Compound & Space group & Case & Theory & Remark & Substitution energy E_sub [eV] \\
\hline
Cu2ZnSiO4 & C2/m & F substituting for O (4-fold site), 1 in 16 & SevenNet-0 (machine-learned potential) & - & -0.17 \\
ordered Zr₀.₇₅Ti₀.₂₅Se₂ & R3̄m & vanadium atom occupying a Zr lattice site, 1/6 substitution & optPBE-vdW & - & 2.49 \\
Ti3Ni4 & R-3 & Rh substituting for Ni (14-fold site), 1 in 16 & GGA-PBEsol & - & -0.88 \\
Mg4IrZn & I4/m & Au substituting for Ir, 1 in 10 & r2SCAN+rVV10 & doubtful & -0.02 \\
Sr₂SnO₄ (strontium orthostannate) & P4₂/ncm & P atom occupying an O lattice site (PO) (site 2 of 3), 1/16 substitution & mBEEF & doubtful: it includes the strain energy of another functional's geometry & 7.28 \\
NpB2C & R-3m & S substituting for B, 1 in 12 & BEEF-vdW & doubtful: it includes the strain energy of another functional's geometry & 2.35 \\
tistarite (titanium(III) oxide) & - & Pb atom occupying a Ti lattice site (PbTi), 1/16 substitution & PET-OMAD-S (machine-learned potential) & - & 5.40 \\
Sr₂Pt₄Ga₃Bi & C222 & Zn atom occupying a Ga lattice site (ZnGa) (4-fold site), 1/9 substitution & BLYP & doubtful: it includes the strain energy of another functional's geometry & -0.12 \\
BaCa2Au2 & I4/mmm & Ga substituting for Au, 1 in 10 & GGA-PBEsol & - & 0.87 \\
HfCl₂Br₂ & P2/c & Te atom occupying a Br lattice site (TeBr), 1/12 substitution & r2SCAN meta-GGA & doubtful: it includes the strain energy of another functional's geometry & 2.69 \\
YAgIn₅ & P4/mmm & Cu atom occupying an Ag lattice site (CuAg), 1/4 substitution & r2SCAN meta-GGA & - & -0.03 \\
Ti₂NbB₄ & Immm & Ta atom occupying a Nb lattice site (TaNb), 1/5 substitution & r2SCAN meta-GGA & - & -0.02 \\
β-aluminum titanate & Cmcm & Hf atom occupying a Ti lattice site (HfTi), 1/6 substitution & HSE06 hybrid DFT & doubtful: two programs disagree under PBEsol & -0.55 \\
ordered Sn₀.₂Si₀.₈C & P3m1 & Sb atom occupying a Si lattice site (SbSi) (site 1 of 4), 1/16 substitution & MACE-MPA-0 (machine-learned potential) & - & 3.13 \\
Pd₂In₃ & P3̄m1 & Ta atom occupying a Pd lattice site (TaPd), 1/12 substitution & GGA-PBEsol & doubtful & 2.86 \\
Y₃Pt₂Au₃ & P31m & Zr atom occupying an Y lattice site (ZrY), 1/9 substitution & SevenNet-0 (machine-learned potential) & - & 0.66 \\
ordered Si₀.₅Ge₀.₅O₂ & Cmmm & vanadium atom occupying a Si lattice site, 1/4 substitution & r2SCAN meta-GGA & doubtful: it includes the strain energy of another functional's geometry & 0.71 \\
PtPd3Bi8 & R-3 & Ge substituting for Bi (next to 1 Bi and 3 Pd), 1 in 16 & HSE06 hybrid DFT & - & 0.47 \\
Ba₂Ir₂SnSi & P4mm & Bi atom occupying a Sn lattice site (BiSn), 1/4 substitution & DFT-LDA & doubtful: it includes the strain energy of another functional's geometry & 1.10 \\
Zr₂Sn₃S₁₀ & P3̄m1 & In atom occupying a Sn lattice site (InSn) (site 2 of 2), 1/9 substitution & r2SCAN meta-GGA & doubtful: it includes the strain energy of another functional's geometry & 0.78 \\
La₂Pd₃ZnGe₄ & C222 & Sn atom occupying a Ge lattice site (SnGe) (site 2 of 3), 1/12 substitution & HSE06 hybrid DFT & doubtful: it includes the strain energy of another functional's geometry & 0.20 \\
FeMnAl2 & P4/mmm & Ni substituting for Fe, 1 in 8 & GAM & doubtful: it includes the strain energy of another functional's geometry & -1.97 \\
ordered Cd₀.₂₅Zn₀.₇₅Te & P4̄m2 & Bi atom occupying a Te lattice site (BiTe) (next to 2 Cd and 2 Zn), 1/16 substitution & r2SCAN meta-GGA & doubtful & 1.94 \\
SrRuRhP₂ & I4̄m2 & K atom occupying a Sr lattice site (KSr), 1/5 substitution & PET-MAD-S 1.6 (machine-learned potential) & - & 1.16 \\